At the DFT (PBEsol) level, YTiZrIr₂ (space group I4̄m2) shows an elastic constant C33 of 224.1 GPa, an elastic constant C44 of 26.11 GPa, a Poisson's ratio (Hill average) of 0.395, a longitudinal speed of sound in a polycrystal of 4.392 km/s, a transverse speed of sound in a polycrystal of 1.828 km/s and an elastic Debye temperature of 226.1 K.
At the DFT-LDA level, Ca₄AsSe₂Cl (space group I4/mmm) shows an elastic constant C33 of 104.5 GPa, an elastic constant C44 of 24.70 GPa, a Poisson's ratio (Hill average) of 0.236, a longitudinal speed of sound in a polycrystal of 5.168 km/s, a transverse speed of sound in a polycrystal of 3.037 km/s and an elastic Debye temperature of 346.8 K.
At the DFT (PBEsol) level, Zr₃NbFe₂ (space group P4/mmm) shows an elastic constant C33 of 206.6 GPa, an elastic constant C44 of 52.95 GPa, a Poisson's ratio (Hill average) of 0.350, a longitudinal speed of sound in a polycrystal of 5.325 km/s, a transverse speed of sound in a polycrystal of 2.557 km/s and an elastic Debye temperature of 334.5 K.
At the r2SCAN meta-GGA level, TiNbGa2As2 (space group P4mm) shows an elastic constant C33 of 214.2 GPa, an elastic constant C44 of 42.90 GPa, a Poisson's ratio (Hill average) of 0.279, a longitudinal speed of sound in a polycrystal of 5.471 km/s, a transverse speed of sound in a polycrystal of 3.031 km/s and an elastic Debye temperature of 391.5 K.